Simulation summary

r2SCAN meta-GGA run on Y3Sb2Te [I4/mmm], (001) surface finished: surface formation energy = 0.55 J m-2
r²SCAN+rVV10 run on SrWN₃ (011̄) surface [P1, no. 1] (remark: may be polar) finished: surface formation energy = 1.43 J m-2
r²SCAN+rVV10 run on Ba₃In₂P₄ (101) surface [C2/c, no. 15] finished: surface formation energy = 0.55 J m-2
r²SCAN+rVV10 run on HfSb (010) surface [Cmcm, no. 63] finished: surface formation energy = 1.13 J m-2
r2SCAN meta-GGA run on KC₂O₂N₅ (111) surface [P1̄, no. 2] finished: surface formation energy = 0.16 J m-2
r2SCAN meta-GGA run on YBi₃O₆ (111) surface [Ia3̄, no. 206] finished: surface formation energy = 0.29 J m-2
r2SCAN meta-GGA run on Fe₂CoPt₄Cu (102) surface [P4mm, no. 99] finished: surface formation energy = 2.05 J m-2
r2SCAN meta-GGA run on Fe₂CoAl (111) surface [P4/nmm, no. 129] finished: surface formation energy = 2.48 J m-2